Computed values

Compound	Symmetry	experiment	Functional	Result
Al3Y	Fm-3m, cubic	-	WC	density of electronic states g(E) within roughly 0.2 eV on either side of the Fermi level 0.595 states/eV per atom; average Fermi velocity 7.366 10⁵ m/s
Ni2Fe3	C2/m, monoclinic	Fe0.6Ni0.4 (alloy, Fm-3m): ordered moment = 2.44 μB (polycrystal, for Fe, 298 K, disordered, neutron scattering)	DFT (r2SCAN)	density of electronic states g(E) within roughly 0.2 eV on either side of the Fermi level 0.822 states/eV per atom; spin polarization around the Fermi energy -68.46 %; max. atomic spin moment m_s 2.787 μB